First-principles data

Crystal; Space group; Theory; Volume [Å³ per atom]
As3Se4; R-3m; r2SCAN+rVV10; 22.7
VTiHfSi2Ge; Pmmn; HSE06 hybrid DFT; 15.3
ordered Mn3Ge0.5Sn0.25Si0.25; Fm-3; DFT (PBEsol); 11.5
SbS2; C2/m; rev-vdW-DF2; 23.4